Formula & Symmetry & Case & Method & Result \\
\hline
W4MoC5 & P-6m2 & - & rVV10 & D(E) averaged from about 0.2 eV below to about 0.2 eV above E$_{F}$ 0.153 states/eV per atom \\
BaNiCu & P-6m2 & - & HSEsol & D(E) averaged from about 0.2 eV below to about 0.2 eV above E$_{F}$ 0.429 states/eV per atom; average band velocity magnitude at E$_{F}$ 5.631 10⁵ m/s \\
VTaGe4 & C2/m & at 10 GPa & r²SCAN+SOC & D(E) averaged from about 0.2 eV below to about 0.2 eV above E$_{F}$ 0.307 states/eV per atom \\
rhombohedral Sn$_{2}$Si$_{3}$C$_{4}$Ge & R3m & pressure: 4.5 GPa & DFT-LDA & D(E) averaged from about 0.2 eV below to about 0.2 eV above E$_{F}$ 0.118 states/eV per atom \\
tetragonal cadmium tin sulfide (Cd$_{4}$SnS$_{5}$) & I4/mmm & pressure: 0.5 GPa & MS0 & D(E) averaged from about 0.2 eV below to about 0.2 eV above E$_{F}$ 0.086 states/eV per atom \\
tetragonal intermetallic CaZn$_{3}$Ga & I4mm & lattice parameters set to SrZn$_{3}$Ga values & HISS+SOC & D(E) averaged from about 0.2 eV below to about 0.2 eV above E$_{F}$ 0.346 states/eV per atom \\
TiPd2Sn & P4/mmm & - & optB86b-vdW & D(E) averaged from about 0.2 eV below to about 0.2 eV above E$_{F}$ 0.366 states/eV per atom; average band velocity magnitude at E$_{F}$ 5.057 10⁵ m/s \\
rhombohedral intermetallic Pd$_{4}$Cu$_{3}$ & R3 & - & DFT-LDA & D(E) averaged from about 0.2 eV below to about 0.2 eV above E$_{F}$ 0.828 states/eV per atom \\
Ta5V & Cmmm & +2.25% biaxial strain in the (010) plane, other dimensions held & r2SCAN meta-GGA & D(E) averaged from about 0.2 eV below to about 0.2 eV above E$_{F}$ 1.431 states/eV per atom; strain energy per atom 22.61 meV atom⁻¹; average in-plane stress (tensile positive) 8.870 GPa \\
orthorhombic intermetallic MoRh$_{2}$ & Cmcm & lattice parameters set to MoPd$_{2}$ values & SCAN & D(E) averaged from about 0.2 eV below to about 0.2 eV above E$_{F}$ 0.886 states/eV per atom \\
AuInS4 & C2/m & - & GGA-PBEsol & D(E) averaged from about 0.2 eV below to about 0.2 eV above E$_{F}$ 0.294 states/eV per atom \\
tetragonal intermetallic Ni$_{2}$Al$_{3}$ & I4/mmm & - & r2SCAN meta-GGA & D(E) averaged from about 0.2 eV below to about 0.2 eV above E$_{F}$ 0.248 states/eV per atom \\